We ran r2SCAN+SOC on CsKPdS2 [Imm2] and found that its spin-splitting energy ΔE (VB) is 0.00 meV, its VB spin-splitting coefficient α is 0.10 eV Å and its spin splitting of the conduction band is 14 meV.
We ran hybrid DFT (HSE06) on ZnVO(PO4) [C2/c] and found that its max abs(m) in V atomic spheres is 1.51 μ_B.
When C₂H₂KN₉ [P2₁/c] is calculated with r2SCAN+rVV10 shifted to the HSE06 gap, the static refractive index n(0) is 1.73, the electronic dielectric constant is 2.99, the 589 nm refractive index is 1.76, the optical anisotropy Δn in the long-wavelength limit is 0.336, the birefringence value (Δn) at λ = 589 nm is 0.370 and the Abbe number is 31.
When Ni3SnS4 [C2] is calculated with DFT (r2SCAN), the max. atomic-sphere spin moment ms is 0.87 μ_B.
We ran r2SCAN+U on AcRhPuO6 [P312] and found that its theoretical minimum direct band gap is 0.70 eV and its theoretical Eg (with SOC) is 0.50 eV.
When La₂MoO₁₂Te₃ [Pnma] is calculated with hybrid DFT (HSE06), the theoretical minimum direct band gap is 4.86 eV, the theoretical Eg (with SOC) is 4.82 eV and the theoretical minimum direct band gap with spin-orbit coupling is 4.84 eV.
We ran DFT (r2SCAN) on La2Al3Ge [R-3m] and found that its avg. Bader charge (La) is 1.13 e, its avg. Bader charge (Al) is -0.25 e and its avg. Bader charge (Ge) is -1.51 e.
We ran r2SCAN+U on AlBaO₅U [C2/c] and found that its max. atomic-sphere spin moment ms is 0.89 μ_B, its splitting between spin-up and spin-down bands averaged over the top 1 eV of filled states is 0.003 eV, its average spin splitting in the lowest 1 eV of unoccupied states is 0.022 eV and its energy difference E_non-AM − EAM between the most stable non-altermagnetic and altermagnetic orders is -0.1 meV per magnetic atom.